1. InGaZnO4 in the amorphous state, O atom (bonded to 1 In and 2 Ga; 3.39 Å from the defect) at interstitial H (charge -1; as a hydroxyl; nearest metals Ga at 2.2 Å, Ga at 2.5 Å, Ga at 2.7 Å, Zn at 2.8 Å and In at 3.0 Å): r²SCAN (remark: such values missed their lab check; a learned potential made the glass; metals trap two of the electrons, and in HSE06 such forms are almost never as stable as charge +1; includes a lasting rearrangement of the glass) ¹⁷O C_Q 4.97 MHz, asymmetry parameter η of the electric field gradient tensor 0.33